Q: What does SevenNet-0 (machine-learned potential) give for Al2O6PbZr [R32]?
A: The atomic volume is 11 Å3/atom.

Task: estimate the DFT (PBEsol) result for La2N4NbO2Ta [Pm].
Answer: atomic volume 13 Å3/atom

Task: estimate the DFT (r2SCAN) result for Ge4Hf3Pd4Zr [Cm] (+0.5% [100] uniaxial strain).
Answer: atomic volume 18 Å3/atom

Task: estimate the DFT (PBEsol) result for WTa4 [C2/m].
Answer: atomic volume 17 Å3/atom